Calculations on rhombohedral AlScYLaO₆ (R3) with GGA-PBEsol yield a hole mass (harmonic mean over directions) of 1.796 m_e.
With vdW-DF-C09, we obtain for AlH3 (R-3c) a hole mass (harmonic mean over directions) of 1.087 m_e.
With GLLB-SC, we obtain for orthorhombic Ag₃PS₄ (Pmn2₁) (-3.6% axial strain in the [010] direction) (remark: doubtful) a hole mass (harmonic mean over directions) of 0.847 m_e.
With r2SCAN meta-GGA, we obtain for KLaTe4 (P4/nbm) a hole mass (harmonic mean over directions) of 0.471 m_e, a shear modulus (Hill average) of 15.71 GPa, a Young's modulus (Hill average) of 39.12 GPa, an elastic constant C11 of 54.55 GPa and an elastic constant C12 of 30.81 GPa.
Calculations on montroydite (HgO) (Pnma) with DFT-LDA (remark: doubtful: it relaxed to a cell whose proportions differ from the given one's by over 8%) yield a hole mass (harmonic mean over directions) of 0.653 m_e.
Calculations on monoclinic Hg₃Pb₃S₂Se₄ (Cm) with mBJ yield a hole mass (harmonic mean over directions) of 0.640 m_e.
With HLE17, we obtain for SrCaO4 (C2) a hole mass (harmonic mean over directions) of 1.915 m_e.
With GGA-PBEsol, we obtain for Cs2NaIrCl6 (Fm-3m) (on the lattice of Cs2AgIrCl6) a hole mass (harmonic mean over directions) of 2.374 m_e.
With GGA-PBEsol, we obtain for Mn4S3Se (P3m1) (on the lattice of Cd4S3Se) (remark: doubtful: the gap is so narrow that the bands may be inverted) a hole mass (harmonic mean over directions) of 0.265 m_e.
Calculations on triclinic C₉H₅N (P1̄) with r²SCAN+D3(BJ) yield a hole mass (harmonic mean over directions) of 3.143 m_e.
Calculations on HfMo2S8 (P-3m1) with rev-vdW-DF2 (remark: doubtful: it relaxed to a cell whose proportions differ from the given one's by over 8%) yield a hole mass (harmonic mean over directions) of 0.669 m_e.
With r²SCAN+rVV10+SOC, we obtain for monoclinic Ge₅H₁₀N₂Te₂ (C2/c) (under 6 GPa) a hole mass (harmonic mean over directions) of 0.979 m_e.
With GGA-PBEsol, we obtain for Au2ZnSiS3Te (Cm) (on the lattice of Au2CdSiS3Te) (remark: doubtful: the gap is so narrow that the bands may be inverted) a hole mass (harmonic mean over directions) of 0.402 m_e.
Calculations on hexagonal ZnTe (P6₄22) (-2% (101̄0) biaxial strain) with TASK yield a hole mass (harmonic mean over directions) of 0.250 m_e. In experiments on unstrained ZnTe (zinc blende, F-43m), the hole mass is 0.6 m_e (single value).
With r²SCAN+rVV10+SOC, we obtain for triclinic C₉Fe₃O₉Te₂ (P1̄) (remark: doubtful) a hole mass (harmonic mean over directions) of 4.678 m_e.
With r2SCAN meta-GGA, we obtain for tetragonal SnAl₄SiTe₂ (I4̄) a hole mass (harmonic mean over directions) of 0.244 m_e.
Calculations on monoclinic Bi₄Se₇S (Cm) (-0.8% axial strain in the [010] direction) with r²SCAN+D3(BJ) yield a hole mass (harmonic mean over directions) of 0.259 m_e, an energy relative to the unstrained cell of 0.359 meV/atom and a uniaxial stress, positive in tension of -0.491 GPa.
With PBEsol+D3, we obtain for monoclinic As₄Se₂S₃ (C2/c) (remark: doubtful) a hole mass (harmonic mean over directions) of 0.629 m_e.
With r2SCAN meta-GGA, we obtain for α-Ga2O3 (R-3c) (+2.4% biaxial strain in the (10-10) plane) a hole mass (harmonic mean over directions) of 1.239 m_e, an energy relative to the unstrained cell of 13.02 meV/atom and a mean in-plane stress, positive in tension of 8.936 GPa.
Calculations on Ca2ZrTiO6 (P4/mmm) with revTPSS yield a hole mass (harmonic mean over directions) of 1.441 m_e.
Calculations on C4H6O2Se2 (P-1) (on the lattice of C4H6O2S2) with r²SCAN+D4 yield a hole mass (harmonic mean over directions) of 2.562 m_e.
With mTASK, we obtain for monoclinic Sb₂SSe₂ (C2/m) (under 0.5 GPa) (remark: doubtful) a hole mass (harmonic mean over directions) of 0.470 m_e.
Calculations on corundum-type Ta₂Mg₄O₉ with r2SCAN meta-GGA (remark: doubtful) yield a hole mass (harmonic mean over directions) of 1.316 m_e.
With r2SCAN meta-GGA, we obtain for rhombohedral ZnHg₂MgSe₄ (R3m) a hole mass (harmonic mean over directions) of 0.141 m_e.
Calculations on Cs3TaO4 (Imm2) with r2SCAN meta-GGA (remark: doubtful) yield a hole mass (harmonic mean over directions) of 4.633 m_e.
With rev-vdW-DF2, we obtain for tetragonal Sn₃MgO₄ (I4mm) (shear strain of +2.4% between the [110] and [001] directions) a hole mass (harmonic mean over directions) of 0.921 m_e, an energy relative to the unstrained cell of 0.487 meV/atom and a shear stress of 0.347 GPa.
Calculations on monoclinic InAgTe₂ (P2₁) with HLE17 yield a hole mass (harmonic mean over directions) of 0.292 m_e and a median energy of the optical transitions of 3.428 eV.
Calculations on Au3AsS4 (Pmn21) with GGA-PBEsol (remark: doubtful: the gap is so narrow that the bands may be inverted) yield a hole mass (harmonic mean over directions) of 0.315 m_e.
Calculations on HfAl2F8 (C2/m) (on the lattice of HfGa2F8) with GGA-PBEsol yield a hole mass (harmonic mean over directions) of 1.615 m_e, a shear modulus (Hill average) of 28.69 GPa, a Young's modulus (Hill average) of 70.36 GPa, a Poisson's ratio (Hill average) of 0.226 and a longitudinal speed of sound in a polycrystal of 4.469 km/s.
Calculations on tetragonal CTe₂ (P4₂/mnm) (under 0.5 GPa) with r²SCAN+D3(BJ) (remark: doubtful) yield a hole mass (harmonic mean over directions) of 0.540 m_e.
Calculations on rhombohedral Sn₂LiNaCl₆ (R3) with DFT-LDA yield a hole mass (harmonic mean over directions) of 1.674 m_e.
With r2SCAN meta-GGA, we obtain for monoclinic Mg₅S₃Se₂ (Cm) (remark: doubtful) a hole mass (harmonic mean over directions) of 0.937 m_e.